Computed values

Crystal & Symmetry & Case & Method & Remark & Formation energy [eV/atom] \\
\hline
CaH4O2BrCl & Cm & - & MACE-MPA-0 (machine-learned potential) & - & -1.62 \\
tetragonal Bi$_{2}$SnBa$_{2}$ & P4/mbm & - & DFT-HSE06 & doubtful: it includes the strain energy of another functional's geometry & -0.77 \\
Nb2SnTe6 & C2/m & - & DFT-HSE06 & doubtful: it includes the strain energy of another functional's geometry & -0.40 \\
monoclinic RuOsP$_{4}$ & P2/m & - & r2SCAN+rVV10 & doubtful: it includes the strain energy of another functional's geometry & -0.66 \\
tetragonal Sn$_{4}$In$_{4}$Ru$_{3}$Mn & P4 & - & BEEF-vdW & doubtful: it includes the strain energy of another functional's geometry & 0.00 \\
tetragonal Al$_{4}$Ni$_{3}$Co$_{3}$Ta$_{2}$ & I4/mmm & - & DFT-r2SCAN & - & -0.44 \\
monoclinic Ca$_{4}$Sr$_{3}$Ba$_{2}$ & C2/m & - & vdW-DF3-opt1 & doubtful: it includes the strain energy of another functional's geometry & 0.04 \\
CaIn2S4 & I422 & - & DFT-PBEsol & - & -0.96 \\
monoclinic MnMgRbCl$_{6}$ & C2 & - & r2SCAN+rVV10 & - & -1.89 \\
trigonal NbTaHf & P3m1 & - & DFT-HSE06 & doubtful: it includes the strain energy of another functional's geometry & 0.09 \\
hexagonal AlAuV$_{4}$C$_{2}$ & P-6m2 & - & DFT-r2SCAN & - & -0.55 \\
In5PAs2Sb2 & Imm2 & - & DFT (LDA) & doubtful: it includes the strain energy of another functional's geometry & -0.15 \\
tetragonal GaIn$_{4}$As$_{4}$Sb & I-4m2 & - & DFT-HSE06 & doubtful: it includes the strain energy of another functional's geometry & -0.32 \\
rhombohedral CrV$_{3}$Se$_{8}$ & R-3m & - & rVV10 & - & -0.57 \\
ScTi2Co3 & P4/mmm & - & DFT-PBEsol & - & -0.41 \\
rhombohedral AlInS$_{3}$ & R3c & - & DFT (LDA) & - & -0.96 \\
tetragonal In$_{2}$PdPtBa & P4/nmm & - & MS0 & doubtful: it includes the strain energy of another functional's geometry & -0.70 \\
trigonal Ni$_{2}$SrF$_{6}$ & P-31m & - & WC & doubtful: it includes the strain energy of another functional's geometry & -2.53 \\
tetragonal IrFeYSi$_{2}$ & I-4m2 & - & DFT-PBEsol & - & -0.96 \\
Sr2SnO4 & P42/ncm & - & DFT-PBEsol & - & -2.48 \\
Co2Ni2PdSi10 & Imm2 & - & PET-OMat-S (machine-learned potential) & - & -0.38 \\
hexagonal AlAgZr & P6$_{3}$/mmc & - & DFT-r2SCAN & - & -0.29 \\
monoclinic In$_{2}$Cd$_{2}$AgNaS$_{6}$ & Pm & - & DFT-PBEsol & - & -0.61 \\
trigonal SnIn$_{6}$Au$_{2}$ & P-3m1 & - & DFT-HSE06 & doubtful: it includes the strain energy of another functional's geometry & -0.15 \\
rhombohedral Pb$_{3}$Mg$_{2}$S$_{3}$Se$_{2}$ & R3m & - & DFT-HSE06 & - & -0.89 \\
monoclinic AgCu$_{3}$Ac$_{4}$O$_{4}$SeS$_{3}$ & Cm & - & DFT-HSE06 & - & -2.18 \\
orthorhombic PdZrGe & Pnma & - & WC & doubtful: it includes the strain energy of another functional's geometry & -0.96 \\
monoclinic TiHf$_{2}$S$_{4}$Se$_{2}$ & C2/m & free-standing 2D crystal, layer number N = 1 & optPBE-vdW & doubtful: it includes the strain energy of another functional's geometry & -1.46 \\
MnAuSe4 & P2/m & - & DFT-r2SCAN & doubtful: it includes the strain energy of another functional's geometry & -0.29 \\
tetragonal AgPdSrSi$_{2}$ & I-4m2 & - & DFT-HSE06 & doubtful: it includes the strain energy of another functional's geometry & -0.51 \\
BaAgBiS3 & P21/m & - & r2SCAN+D3(BJ)-ATM & - & -1.11 \\
cubic RhNbTaTi & F-43m & - & DFT-PBEsol & - & -0.35 \\